According to HSE06, substitutional nitrogen neighboring substitutional indium in diamond-cubic germanium (at the measured lattice, charge -1, spin 1/2, about C3v symmetry, nucleus: Ge with 4 Ge at 2.45 to 2.46 Å, 9.72 Å from the atom with the most spin, mean of 3 alike) (remark: the cell is far too small for this state; sensitive to the k-mesh; rough, as it's sensitive to the k-mesh; the isotropic part lacks core polarization) has a ⁷³Ge isotropic HF parameter a of -6.79 MHz and a uniaxial part (A∥ − A_iso)/2 of the Ge-73 hyperfine tensor of -0.13 MHz.

According to PBEsol on HSE06 geometries, Al on Ge's site next to a vacancy of O in alpha-quartz GeO2 in P3121 (charge 0, spin 1/2, about C1 symmetry, nucleus: Ge with 3 O at 1.76 to 1.78 Å, with the most spin) (remark: the isotropic part lacks core polarization) has a ⁷³Ge isotropic HF parameter a of -597 MHz and a uniaxial part (A∥ − A_iso)/2 of the Ge-73 hyperfine tensor of -19.4 MHz.